Calculated properties

Calculations on the (100) surface of PtPdSi2 (space group Pmn21) (5.3 Å film) with PBEsol yield a calculated band gap of 0.00 eV.